ordered In0.5Ga0.5Sb(11-20) (#156), thickness t = 11.1 Å by GGA-PBEsol → avg. NN distance r_NN 2.681 angstrom, film thickness (nucleus to nucleus) 9.650 angstrom, shortest interatomic distance 2.612 angstrom